DFT results

formula & space group & functional & result \\
\hline
Ni$_6$Zn$_5$Ga & P2/m & DFT-r2SCAN & resistivity–mean free path product along the worst axis 14.7 ×10⁻¹⁶ Ω m² \\
Ca$_2$Pt$_2$AlSn$_3$ & Cm & DFT-r2SCAN & resistivity–mean free path product along the worst axis 29.1 ×10⁻¹⁶ Ω m² \\
CrRh$_6$Zn$_5$ & Cmmm & DFT-r2SCAN & resistivity–mean free path product along the worst axis 14.8 ×10⁻¹⁶ Ω m²; degree of spin polarization of the current -23 % \\
Sr$_2$Ni$_9$Ga & Cmmm & DFT-r2SCAN & resistivity–mean free path product along the worst axis 17.1 ×10⁻¹⁶ Ω m²; degree of spin polarization of the current 25 % \\
PtGe & C2/m & DFT-r2SCAN & resistivity–mean free path product along the worst axis 15.8 ×10⁻¹⁶ Ω m² \\
MgIn$_5$Sn$_2$ & Pbam & DFT-r2SCAN & resistivity–mean free path product along the worst axis 11.2 ×10⁻¹⁶ Ω m² \\
Sc5ZrIr6 & Immm & DFT-r2SCAN & resistivity–mean free path product along the worst axis 37.5 ×10⁻¹⁶ Ω m² \\
Zr$_2$Pd$_4$Au$_3$ & C2/m & DFT-r2SCAN & resistivity–mean free path product along the worst axis 23.5 ×10⁻¹⁶ Ω m² \\
Sc2NiGe & P21/m & DFT-r2SCAN & resistivity–mean free path product along the worst axis 205 ×10⁻¹⁶ Ω m² \\
Pt$_{12}$ZnIn$_3$ & P4/mmm & DFT-r2SCAN & resistivity–mean free path product along the worst axis 12.7 ×10⁻¹⁶ Ω m² \\
Fe2IrCu & Cmmm & DFT-r2SCAN & resistivity–mean free path product along the worst axis 33.9 ×10⁻¹⁶ Ω m² \\
TaMn$_2$Pt & P4/mmm & DFT-r2SCAN & resistivity–mean free path product along the worst axis 19.3 ×10⁻¹⁶ Ω m²; degree of spin polarization of the current -54 % \\
Rh5SnSi & P4/mmm & DFT-r2SCAN & resistivity–mean free path product along the worst axis 10.8 ×10⁻¹⁶ Ω m² \\
Y$_3$IrC$_4$ & C2/m & DFT-r2SCAN & resistivity–mean free path product along the worst axis 53.9 ×10⁻¹⁶ Ω m² \\
Pd8Zn3As2 & Cmmm & DFT-r2SCAN & resistivity–mean free path product along the worst axis 27.5 ×10⁻¹⁶ Ω m² \\
Ti$_4$Ir$_2$Cu$_3$ & P$\bar{3}$m1 & DFT-r2SCAN & resistivity–mean free path product along the worst axis 43.8 ×10⁻¹⁶ Ω m² \\